DFT results

| Crystal | Symmetry | Case | Functional | Remark | Result |
|---|---|---|---|---|---|
| Ca3Au2Zn2Sb4 | P-3m1 | (0001) in-plane biaxial strain of +1.2% | PET-MAD-S 1.6 (machine-learned potential) | - | cell volume per atom 26.3 Å³/atom |
| NaBiTi2O6 | C2/m | - | HSE06 hybrid DFT | doubtful | conduction-band effective mass 1.36 m₀ |
| ScHfIrCo | F-43m | -1% biaxial strain in the (110) plane | DFT (PBEsol) | - | cell volume per atom 15.7 Å³/atom |
| WCo7 | Fm-3m | - | HSE06 hybrid DFT | - | average DOS within approximately ±0.2 eV of the Fermi level 0.490 states/eV per atom; spin polarisation of the electronic states near the Fermi level 61.15 %; largest local magnetic moment (spin contribution) 2.021 μB |
| Y4Rh3Pt | P4/mmm | - | r2SCAN meta-GGA | - | lattice parameter a 4.844 Å; lattice parameter c 6.904 Å; density ρ 8.811 g/cm3; mean nearest-neighbour (NN) spacing 2.970 Å; shortest Y–neighbor distance in the first coordination shell 2.967 Å; maximum first-shell bond length around yttrium 2.981 Å |
| ZrCo2Al | Fm-3m | - | DFT-LDA | - | average DOS within approximately ±0.2 eV of the Fermi level 0.965 states/eV per atom; average Fermi velocity 2.383 10⁵ m/s; largest local magnetic moment (spin contribution) 0.000 μB; spin polarisation of the electronic states near the Fermi level 14.35 % |
| CsCuBr3 | I4/mmm | uniaxially strained by +2.4% along [001], zero transverse strain | vdW-DF-C09 | - | calculated E_g (direct) 0.485 eV |
| PdNi4 | C2/m | - | r2SCAN meta-GGA | - | cell volume per atom 11.5 Å³/atom |